DFT results

Sb2O3 (P21/c) | optB88-vdW (remark: doubtful: it relaxed to a cell whose proportions differ from the given one's by over 8%) | energy per atom referenced to the Pccn structure: 34.38 meV atom⁻¹